First-principles data

amorphous mixed oxide of indium, gallium and zinc in the atomic proportions 1:3:6, nearest metal to an H on metal at interstitial H (charge -1) by HSE06 on r²SCAN geometries (remark: such values missed their lab check; a learned potential made the glass; some sites include a lasting rearrangement of the glass; most sites probably have a lower form) → magnitude of the ⁶⁷Zn quadrupole coupling constant C_Q, averaged over 23 sites where the metal is Zn 21.6 MHz, ⁶⁷Zn NMR quadrupolar coupling magnitude abs(C_Q), lowest of 23 Zn sites 8.7 MHz, largest absolute ⁶⁷Zn quadrupole coupling constant C_Q among 23 sites occupied by Zn 44.8 MHz, 1σ scatter of absolute ⁶⁷Zn C_Q values over 23 sites occupied by Zn 8.1 MHz, size of the quadrupole coupling C_Q of ⁶⁷Zn, mean over the 18 sites where it's bonded to 3 O and 1 H 22.8 MHz, size of the quadrupole coupling C_Q of ⁶⁷Zn, mean over the 5 sites where it's bonded to 4 O and 1 H 17.4 MHz
the reaction Ru(acac)2(CO)2(g) + 6 AlH3(N(CH3)3)(g) → RuAl6(s) + 6 N(CH3)3(g) + 2 CH3CHCH2(g) + 6 CO(g) + 10 H2(g), acac: acetylacetonate by rev-vdW-DF2 (remark: this method missed its lab check, putting depositions too far uphill) → reaction energy without zero-point or thermal corrections 5.66 eV, ΔG at 200 °C with each gas at 1 bar -6.49 eV, ΔG at 300 °C with each gas at 1 bar -8.77 eV, ΔG at 400 °C with each gas at 1 bar -11.07 eV
monoclinic ZrO2 [P2_1/c], cobalt-for-zirconium substitution (Co_{Zr}), charge -2, spin 3/2, about C1 symmetry, nucleus: O with 2 Zr at 1.99 to 2.01 Å and 1 Co at 2.16 Å, 2.16 Å from the atom with the most spin by r²SCAN on HSE06 geometries (remark: in a test radical the isotropic part was over 25% off the all-electron value) → ¹⁷O isotropic hyperfine coupling constant -11.6 MHz, anisotropic part b of the ¹⁷O hyperfine interaction (A∥ = a_iso + 2b) -3.01 MHz
α-cristobalite SiO2(101) slab bearing 4.9 single silanols (≡Si-OH) per square nanometer of surface, gain peak (mostly the symmetric C-H stretch of CH3 bonded to Al) in the infrared difference spectrum (after less before, reacting groups only, field normal to the surface, 20 cm-1 line width) of the step O-SiMe3* + [AlMe2(OiPr)]2 → O-Al2Me3(OiPr)2* + SiMe4 (earlier: SiMe3(NMe2) binds at O-H and loses NMe2 as HNMe2), simulation cell of 1.6 nm² by r²SCAN+rVV10 (remark: not checked against measurements; the product may have lower forms) → gain in integrated IR intensity per cell, taken as that of one line of matching height 12 km/mol
hydroxylated monoclinic HfO2(-111), with 2.3 terminal OH, 2.3 bridging OH and 2.3 H2O per nm², F atom (bonded to Mo; one of 2 alike) of intact adsorbed MoF6, coverage 0.76 per nm² by HSE06 ΔSCF on r²SCAN+rVV10 geometries (remark: not checked against measurements; a bond of the surface opens; less sure, as electrons probably drifted into a level that the hole pulls down) → F 1s binding energy shift relative to F bonded to Mo in gas-phase MoF6 -3.47 eV
β-Ga2O3 [C2/m], Mg on Ga's site next to Mg on Ga's site, charge +1, spin 3/2, on the Ga site with 6 O at a mean 2.00 Å and the Ga site with 6 O at a mean 2.00 Å, about C1 symmetry, nucleus: Ga with 4 O at 1.81 to 1.91 Å, 3.63 Å from the atom with the most spin by r²SCAN on HSE06 geometries → ⁶⁹Ga quadrupolar coupling constant C_Q 28.1 MHz, ∫(ρ↑ − ρ↓) dV over the atom's Voronoi cell -0.006 electrons
ZnO, aluminum-copper pair (Al_{Zn}–Cu_{Zn}), charge 0, C1 symmetry, atom: the defect's Al, with 4 O as neighbours by r2SCAN meta-GGA (remark: the structure may be metastable in r2SCAN) → highest local vibrational mode (LVM) frequency with only this atom allowed to move 538 1/cm, Einstein wavenumber along the intermediate principal axis (all other atoms fixed) 492 1/cm, single-atom vibrational frequency in the softest direction with all other atoms frozen 480 1/cm
the aqueous cleavage of the Si-C bond of Si(OH)3-CH3 (a cluster model of a low-k organosilicate) by HF, no further explicit waters, etchant at 1 mol/L, associative path by ωB97M-V/SMD//B3LYP-D4 (remark: this method missed its lab check; the change with temperature is unreliable) → largest free energy barrier at 80 °C measured from the reactants or any preceding minimum 165.1 kJ/mol, log10 of the per-bond transition state theory rate in s⁻¹ at 80 °C in 1 M etchant -11.6
bare Co(0001), surface Co atom (bonded to H and 9 Co, and to O of the adsorbate; 0.1 Å above the adsorbate-free surface's top heavy atom) beside the adsorbed product of the step OH* → O* + H* (earlier: OH is adsorbed alone), coverage 1.19 per nm² by PBEsol ΔSCF on r²SCAN+rVV10 geometries (remark: the product may have lower forms; about the mean of a spin-split line) → E_B(Co 2p3/2) − E_B(substrate Co 2p3/2) -0.05 eV
near-surface F out-diffusion in Ru(10-11), 1.5 F nm⁻², initial state: lowest-energy site 2.15–4.3 Å deep, final state: lowest-energy site ≤ 2.15 Å deep by r²SCAN+rVV10 on rescaled rev-vdW-DF2 geometries (remark: not checked against measurements; metastable, as a structure with a displaced host atom lies lower; the saddle leads to a state with a displaced host atom) → zero-point-exclusive overall barrier height 0.70 eV
substitutional Ge on the Ti site in amorphous Ti42Si8N50, averaged over the different sites by r2SCAN meta-GGA (remark: not checked against measurements; a learned potential made the glass; some hops don't start from their lowest state; sites were chosen for an easy hop of the host's atom) → attractive interaction energy with a neighbouring Ti vacancy (negative if repulsive) 0.34 eV
gas-phase dissociative ionization e⁻ + MnCp(CO)(NCMe) → MnCp(NCMe) + CO⁺ + 2 e⁻, NCMe: acetonitrile by ωB97M-V//ωB97X-D3(BJ) (remark: not checked against measurements; a ground state's spin is unsure) → thermochemical onset at 0 K 14.37 eV
H3PO4-driven aqueous cleavage of the Si-N bond in the Si-rich SiN_x model cluster Si(SiH3)3-NHSiH3, adduct-free direct pathway, 1 M etchant, 3 added explicit waters by B3LYP-D4/C-PCM (remark: this method missed its lab check; rough, as its top isn't a saddle; ωB97M-V's Si-N barriers are far below those from measured etch rates) → free energy rise between the two structures that determine the ωB97M-V barrier (25 °C) 65.0 kJ/mol
bare β-Si3N4(0001), reaction ZrCp(NMe2)3 → Zr(C5H5)(NMe2)2* + NMe2* (dissociative adsorption), simulation cell of area 1.50 nm² by r²SCAN+rVV10 → calculated electronic gap of the thin slab model with its surface states after reaction and before any product desorbs 1.61 eV
the reaction Ni(tmeda)Cl2* + AlH3* → Ni(tmeda)Cl* + AlH3Cl* on Al-terminated Ni2Al3(10-11), tmeda: tetramethylethylenediamine by r²SCAN+rVV10//rev-vdW-DF2 (remark: this method puts whole depositions too far uphill) → reaction energy with each species adsorbed separately -0.51 eV
Ga3AlP4 [P-43m], arsenic-for-gallium substitution (As_{Ga}), alloy with ordered site occupancies by G0W0 from r²SCAN + r²SCAN relaxation energies (remark: not converged with the cell's size; not checked against measurements) → E(+/2+) - E_VBM 0.90 eV, E(0/+) - E_VBM 1.31 eV